SrMg2NiF8 in Cmmm
functional: r2SCAN+U
bulk over shear modulus: 2.64
longitudinal sound speed: 6.11 km/s
transverse sound speed: 3.07 km/s
mean sound speed: 3.44 km/s
Debye temperature: 438 K
minimum lattice thermal conductivity: 1.2 W/(m K)

Ba2TiSe4 in Pnma, No. 62
functional: r2SCAN+rVV10
nearest neighbours (Ti–Se): 2.34 Å
nearest neighbours (Ba–Se): 3.27 Å

Cs3Mn2Cl7 in I4/mmm, No. 139
functional: r2SCAN+U+rVV10
net moment: 0.00 μB per atom

C12H12AlCl2N in P21, No. 4
functional: r2SCAN+rVV10
mean Bader basin volume (N): 9.7 Å³
mean Bader basin volume (H): 6.6 Å³
mean Bader basin volume (Al): 4.8 Å³
mean Bader basin volume (C): 11.2 Å³
mean Bader basin volume (Cl): 36.6 Å³

IrP2O7 in P-1, No. 2
functional: r2SCAN shifted to the HSE06 gap
refractive index at 589 nm (at 49° from b): 0.84
refractive index at 589 nm (at 34° from c): 1.39
refractive index at 589 nm (at 19° from a): 2.37

RaAl2Se4 in I422, No. 97
functional: r2SCAN+rVV10
electrons per atom (filled shells, Al 3p): 1.7
electrons per atom (filled shells, Se 4p): 4.8
band centre from the valence band top (filled shells, Se 4p): -1.54 eV

Sr2AgCuSe2F2 in P-4m2, No. 115
functional: DFT-r2SCAN
volume: 19.2 Å³ per atom

Mg7Zn2 in P-3m1, No. 164
functional: DFT-r2SCAN
remark: metallic, and in good metals electrons carry most of the heat
bulk over shear modulus: 3.36
longitudinal sound speed: 4.75 km/s
transverse sound speed: 2.19 km/s
mean sound speed: 2.47 km/s
Debye temperature: 270 K
minimum lattice thermal conductivity: 0.69 W/(m K)